First-principles data

amorphous InGaZnO4 (cooled at 3 K/ps), O atom (bonded to 1 In and 2 Ga at 1.81 to 2.06 Å), defect-free, quenched sample 2 by HSE06 on r2SCAN geometries (remark: such values missed their lab check; a learned potential made the glass) → quadrupole coupling C_Q of ¹⁷O 5.07 MHz
amorphous In-Ga-Zn oxide (In:Ga:Zn = 4:2:3), O atom (bonded to 2 In and 2 Zn; 2.72 Å from the defect) at an O vacancy holding two H (charge +2; as one H on metal and a hydroxyl; the missing O was bonded to 3 In and 1 Zn; nearest metals In at 2.0 Å, Zn at 2.1 Å, In at 2.3 Å, In at 2.7 Å and Ga at 3.1 Å) by DFT (r2SCAN) (remark: such values missed their lab check; a learned potential made the glass) → quadrupole coupling C_Q of ¹⁷O 2.70 MHz, field-gradient asymmetry η 0.32